{"compound": "an O vacancy with added F near the interface of SiO2 on the polar faces of 4H-SiC", "system": "2.6 Å into the amorphous SiO2 from interface 1, the Si face, (0001), of 4H-SiC against SiO2", "method": "DFT-HSE06", "remark": "one site in one model; the passivant doesn't stay bonded at the defect; this method missed its lab check", "isotropic C-13 hyperfine coupling of the atom with the largest spin density, charge state 0 [MHz]": 91.0}
{"compound": "C on Ga's site with added H near the interface of Si3N4 on the polar faces of GaN", "system": "0.5 Å deep in GaN, interface 1, Ga-face (0001) GaN/Si3N4", "method": "DFT-HSE06", "remark": "one site in one model; this method missed its lab check", "isotropic C-13 hyperfine coupling of the atom with the largest spin density, charge state +1 [MHz]": 333.1}